Ga2AlRh3Th3 (Amm2) was studied in DFT-LDA (remark: doubtful: it includes the strain energy of another functional's geometry), where its E_mix (ref. ThRhAl and ThRhGa, both P-62m) equals -3.621 meV/atom.